[r2SCANh] lead borophosphate (PbBPO5) [P3_121, No. 152], at 3 GPa: computed smallest valence-to-conduction band gap at the same k-point = 6.122 eV
[r2SCAN] Li3LuBi2 [P-3m1, No. 164]: volume = 22.0 Å³ per atom
[PBEsol] UIr2Ge2 [I4/mmm], +1% biaxial strain in the (001) plane (remark: not the ground state): magnetization M = 0.45 μB per atom
[r2SCAN+rVV10] Cs2NiIClBr2 [Pm, No. 6]: E_f = -1.50 eV atom⁻¹